formula & space group & functional & energy relative to the R-3m phase [meV/atom] \\
\hline
wurtzite SiGe & P63mc & Tersoff (force field) & -2.52 \\